RhTi (R-3m, #166), (11-20) face, t_film = 10.2 Å
functional: DFT-PBE
D(E) averaged from about 0.2 eV below to about 0.2 eV above EF: 1.061 states/eV per atom